Calculated properties

[PBEsol+SOC] hafnia in #137: lowest optical-branch frequency at the BZ center (negative for an imaginary mode) = 73.97 cm-1